crystal; symmetry; system; functional; CBM depth below vacuum [eV]
AlGaN₄Sc₂ (010) surface; No. 12; 4.6 Å thick film; HISS; 2.52
BiIO₂Ra (100) surface; No. 63; 12.3 Å thick film; GGA-PBEsol; 3.73
Br₂Cl₄Rb₂Ti (100) surface; No. 139; 7.1 Å thick film; DFT-LDA; 4.86
O₃SrTc (100) surface; No. 12; 12.2 Å thick film; r²SCAN; 2.95